Calculated properties

With optB88-vdW//rev-vdW-DF2, we obtain for conversion of the ring species cyclo[C(CH2CH3)CH(O)CHCHCHCH]* to cyclo[C(CH2CH2)CH(O)CHCHCHCH]* with release of H* onto Ru(10-11) (remark: not checked against measurements) a ΔE_rxn (species adsorbed separately) of -0.22 eV. Calculations on the reaction CH3NH* → CH2NH* + H* on Mo(321) with r²SCAN+rVV10//rev-vdW-DF2 (remark: not checked against measurements) yield a ΔE_rxn (species adsorbed separately) of -0.34 eV.